ZrSi2 (#63), interstitial Os diffusion, c < a < b setting | DFT-r2SCAN | Bader charge on Os in the most stable configuration: -2.79 e | magnetic moment of Os in the lowest-energy state: 0 μ_B | defect-induced volume change upon relaxation, lowest-energy state: 18.9 Å^3 | shortest Os–Si interatomic distance in the most stable configuration: 2.31 angstrom | shortest Os–Zr interatomic distance in the most stable configuration: 2.94 angstrom
WSi2 (I4/mmm), Os migration by the interstitial mechanism | DFT-r2SCAN | Bader charge on Os in the most stable configuration: -3.19 e | magnetic moment of Os in the lowest-energy state: 0 μ_B | defect-induced volume change upon relaxation, lowest-energy state: 29.1 Å^3 | shortest Os–Si interatomic distance in the most stable configuration: 2.17 angstrom | shortest Os–W interatomic distance in the most stable configuration: 2.67 angstrom
Ni2Si (Pnma), Os migration by the vacancy mechanism, on Ni's site, paired with a vacancy of Ni, axes b < a < c | DFT-r2SCAN | Bader charge on Os in the most stable configuration: -1.02 e | magnetic moment of Os in the lowest-energy state: 0 μ_B | defect-induced volume change upon relaxation, lowest-energy state: 0.0 Å^3 | shortest Os–Si interatomic distance in the most stable configuration: 2.42 angstrom | shortest Os–Ni interatomic distance in the most stable configuration: 2.57 angstrom
Mo2C (Pbcn), Os on C's site | DFT-r2SCAN | partial charge on osmium from Bader analysis: -1.05 e | local magnetic moment on Os: 0 μ_B | relaxation volume ΔV_rel: 14.8 Å^3 | closest Os-Mo contact: 2.29 angstrom